Computed values

Q: What does one-shot HSE06 on r²SCAN+rVV10 orbitals and geometries give for a slab model of the monoclinic HfO2 (-101) surface (P21/c, free-standing, 8 cation layers) (each surface carrying 1 added HCl per 35 Å²) (remark: not checked against measurements; sensitive to the arrangement of H)?
A: The Δ(E_vac − E_VBM) relative to the bare film (bulk VBM, mean of the two faces) is 1.09 eV.

Task: estimate the one-shot HSE06 on r²SCAN+rVV10 orbitals and geometries result for a free-standing (101) film of 8 cation layers cut from polar orthorhombic (Pca21) ZrO2 (polar axis c, with 3 × (O replaced by 2 F) on each face per 37 Å² cell) (remark: not checked against measurements; it may have no barrier to the lower form; only metastable).
Answer: Δ(E_vac − E_VBM) relative to the bare film (bulk VBM, mean of the two faces) 2.59 eV